DFT results

r2SCAN+rVV10 predicts that wurtzite GaN alloyed with Li and Nb at 4.17% and 4.17% of the cation sites, respectively (stress-free, one quasi-random Ga44Li2Nb2N48 cell) has a Q_Bader(Li), mean of 0.88 e.